Calculated properties

Cl2F2MnZn(100) surface (Cmmm, No. 65), 10.2 Å film by DFT (PBEsol) -> electron affinity 5.18 eV
BaSe2(010) surface (C2/c, No. 15), 12.0 Å film by HSE06@PBE -> ionization potential 4.61 eV
ordered Sn0.5Ge0.5O2(010) surface (Cmmm, No. 65), 13.1 Å film by DFT (PBE) -> ionization potential 7.42 eV
HfNi3 (P63/mmc, No. 194), zirconium-for-hafnium substitution (Zr_Hf), 1 in 6 by DFT (PBEsol) -> density of states within about 0.4 eV of the Fermi level 0.386 states/eV per atom